NaOH [R3m] / r2SCAN meta-GGA / energy of formation: -1.38 eV per atom [experiment: NaOH (rhombic, Cmcm): formation enthalpy -425 kJ/mol, or -1.47 eV/atom (298 K)]